[LDA] AlB2-type yttrium diboride: DOS near E_F (about ±0.2 eV) = 0.336 states/eV per atom, average electron speed at the Fermi level = 5.947 10⁵ m/s
[GGA-PBE] titanium dioxide (TiO2) (space group P3_221) (remark: without LO-TO splitting): highest Γ-point phonon frequency = 959 cm-1 [measured: TiO2 (rutile, P42/mnm): highest zone-centre phonon = 826 cm⁻¹ (single crystal, B2g mode)]